Calculated properties

CoPd3Pt3 (R3m), spins alternating (11-20) planes | GGA-PBEsol | total magnetic moment per atom 0.0 Bohr magnetons per atom
Cr₃AgSe₈ (C2/m, #12), opposite spins on successive (010) layers | r2SCAN+rVV10 | total magnetic moment per atom 0.0 Bohr magnetons per atom
Sc₄IrCoAu₂ (R-3m, #166) | r²SCAN | total magnetic moment per atom 0.1 Bohr magnetons per atom
K₂Pd₂CoS₄ (Fmmm, #69), ferromagnetic | HSE | total magnetic moment per atom 0.1 Bohr magnetons per atom
α-Sr2VO4 (I4/mmm), +1.5% biaxial strain in the (001) plane | HSE | total magnetic moment per atom 0.1 Bohr magnetons per atom
KNp₂Te₆ (Immm, #71), (001) plane strained biaxially by +3% | HSE (remark: doubtful: the k-points may have missed a band edge, or a crossing of bands) | total magnetic moment per atom 0.8 Bohr magnetons per atom
Sc₂RuAlO₆ (R-3, #148) | GGA-PBEsol | total magnetic moment per atom 0.1 Bohr magnetons per atom
Ti₂WPt₃ (P3m1, #156), P = 3 GPa | r²SCAN | total magnetic moment per atom 0.3 Bohr magnetons per atom
VSn₃Se₅Te₃ (P3m1, #156) | rVV10 | total magnetic moment per atom 0.1 Bohr magnetons per atom
OsS2Br12 (C2/m), at 1 GPa | HISS | total magnetic moment per atom 0.1 Bohr magnetons per atom
CaMnO2 (P4/mmm) | GGA-PBEsol (remark: not the ground state) | total magnetic moment per atom 0.8 Bohr magnetons per atom
CoNi4Pd3 (Cmmm) | HSE | total magnetic moment per atom 0.9 Bohr magnetons per atom
HCoOCl (P6₃mc, #186), spin-parallel state | B3LYP | total magnetic moment per atom 0.8 Bohr magnetons per atom
CdLa2MnO6 (R-3) | rVV10 | total magnetic moment per atom 0.3 Bohr magnetons per atom
Fe2PtAl3 (P4/mmm) | HSE | total magnetic moment per atom 0.0 Bohr magnetons per atom
Mn₂Pd₃Ni (C2/m, #12), [010] axis strained uniaxially by -2.4% | LDA | total magnetic moment per atom 1.5 Bohr magnetons per atom
Ti₃VCr₂N₂ (P-3m1, #164) | N12 | total magnetic moment per atom 0.5 Bohr magnetons per atom
Fe4CoRh (F-43m) | HSE | total magnetic moment per atom 2.4 Bohr magnetons per atom
VSn₃S₈ (P3m1, #156) | vdW-DF-cx | total magnetic moment per atom 0.1 Bohr magnetons per atom
nickelous oxide (NiO) (Fm-3m, #225), (001) plane strained biaxially by +1.6% | r²SCAN (remark: not the ground state; doubtful: two programs disagree under PBEsol) | total magnetic moment per atom 1.0 Bohr magnetons per atom
manganese monogermanide (MnGe) (P6/mmm, #191), opposite spins on successive (0001) layers | MVS | total magnetic moment per atom 0.0 Bohr magnetons per atom; vs observed: MnGe (B20, P213): saturation moment per atom 0.95 μB (in a saturating field, 5 K, approximate; field-induced technical saturation above about 13 T, helimagnet, magnetization curves)
RuIrCo₆ (Pmm2, #25) | GGA-PBEsol | total magnetic moment per atom 1.0 Bohr magnetons per atom
RbCrVCl₆ (P-31c, #163), biaxially strained by +1.5% in the (0001) plane, cell otherwise fixed | HSE | total magnetic moment per atom 0.7 Bohr magnetons per atom
Cs₂LiCrH₆ (P-3m1, #164) | LDA | total magnetic moment per atom 0.3 Bohr magnetons per atom
nickel thiogallate (NiGa₂S₄) (C2/m, #12), (001) plane strained biaxially by -3% | rev-vdW-DF2 | total magnetic moment per atom 0.0 Bohr magnetons per atom
BaLaFeTiO6 (I-4) | vdW-DF2 (remark: not the ground state) | total magnetic moment per atom 0.5 Bohr magnetons per atom
TiAu (Pm-3m), on the lattice of WAu | r²SCAN (remark: doubtful) | total magnetic moment per atom 0.5 Bohr magnetons per atom
HgMnSeTe (P-4m2) | r²SCAN (remark: not the ground state) | total magnetic moment per atom 1.2 Bohr magnetons per atom
Ru₅CoNi₂ (I4/mmm, #139), P = 8 GPa | LDA (VWN) | total magnetic moment per atom 0.2 Bohr magnetons per atom
Co₂Ni₂Cu₃ (Imm2, #44), under uniaxial strain of -1.5% in the [001] direction, other dimensions fixed | r²SCAN | total magnetic moment per atom 0.7 Bohr magnetons per atom
K₂VI₅Br (I4mm, #107) | LDA | total magnetic moment per atom 0.1 Bohr magnetons per atom
MnHgCl₂ (C2/m, #12) | r²SCAN | total magnetic moment per atom 0.0 Bohr magnetons per atom